Computed values

Formula & Case & Method & Remark & Quadrupole coupling C_Q of ⁷¹Ga [MHz] & Field-gradient asymmetry η \\
\hline
low-density amorphous InGaZnO$_{4}$ (5.53 g/cm³) & Ga atom (bonded to 4 O; 3.55 Å from the defect) at interstitial H (charge -1; as H on metal; nearest metals In at 1.8 Å, In at 2.1 Å, Zn at 2.9 Å, In at 3.4 Å and In at 3.5 Å) & DFT (r2SCAN) & such values missed their lab check; a learned potential made the glass; usually not the lowest form at this charge & -9.0 & 0.75 \\